formula; case; functional; remark; result
Ru(0001) (one adatom); added Ru atom (originally bonded to 3 Ru) carrying 2 Cl and 1 PMe3, surface area of 1.57 nm² per cell; r2SCAN+rVV10; "a state may be metastable; its electronic state is in doubt"; "Bader atomic charge of Ru 0.32 e; summed ligand Bader charge -0.71 e; outward shift of the Ru atom 0.20 Å; shortest ruthenium–surface bond length 2.34 Å; number of remaining Ru–surface bonds 4"
ζ-niobium(V) oxide; Ru_i; r2SCAN; -; "net atomic charge of Ru from Bader analysis, defect charge state +6 2.27 e; net atomic charge of Ru from Bader analysis, defect charge state +5 2.14 e; net atomic charge of Ru from Bader analysis, defect charge state +4 1.88 e; net atomic charge of Ru from Bader analysis, defect charge state +3 1.60 e; net atomic charge of Ru from Bader analysis, defect charge state +2 1.31 e"